Computed values

With EAM (force field), we obtain for Fe3Ni5 (R-3m) (P = 7.5 GPa) a volume per atom of 10 A^3/atom.
Calculations on Ag2Al (Cmmm) with EAM (force field) (remark: doubtful: it relaxed to a cell whose proportions differ from the given one's by over 8%) yield a volume per atom of 17 A^3/atom.
Calculations on Ag3InGa2Se6 (C2/m) (+3% axial strain in the [100] direction) with GGA-PBEsol yield a volume per atom of 21 A^3/atom.
With r²SCAN, we obtain for Mg2Au2Ga (Fdd2) a volume per atom of 18 A^3/atom.